Computed values

DFT (r2SCAN) run on Ag2 Ca4 Ga1 Zn1 (space group R-3m) finished: a = 5.184 angstrom, c = 25.50 angstrom